Calculated properties

## otherwise uncovered (10-10) surface of GaN, reaction B(C2H5)3(g) + NH2* → NH(B(C2H5)2)* + C2H6(g) (exchange with a surface group; the two bonds swap partners) at a surface Ga atom, a neighbouring N bears H, 1.32 nm² cell
ωB97M-V//r2SCAN+rVV10 results
remark: not checked against measurements
activation barrier (from an intermediate): 1.35 eV
transition-state energy (relative to the separated reactants): -0.79 eV
reverse barrier (from the adsorbed products): 1.38 eV

## the reaction N2H4* → NH2NH* + H* on Ru(10-15) precovered with 2.4 Me-amd per nm², 1.69 nm² cell, Me-amd: N,N'-dimethylacetamidinate
RPBE//rev-vdW-DF2 results
remark: not checked against measurements
reaction energy (each species adsorbed separately): 0.29 eV

## regular Si-Si bond with added 2 Cl near the interface of SiO2 on Si(001) (model 2), 1.9 Å into the Si from interface 1
DFT-r2SCAN results
remark: one site in one model; one charge is only metastable; the defect moves or rebonds away from this site; its depth differs with its charge; the same calculation in HSE06 missed its lab check
transition level above valence band of Si (0/-1): 1.19 eV
transition level above valence band of Si (0/-2): 1.18 eV
transition level above valence band of Si (-1/-2): 1.18 eV

## AlN(0001) with 0.75 F per top-layer Al atom, O atom (bonded to 2 H, and to Al of the surface; donating 2 H bonds to F) of intact adsorbed H2O, coverage 1.00 per nm²
HSE06 ΔSCF on r2SCAN+rVV10 geometries results
remark: not checked against measurements; the slab has an unscreened polarization field; a bond of the surface opens
core-level O 1s binding-energy shift (relative to O bonded to 2 H in gaseous H2O): 0.66 eV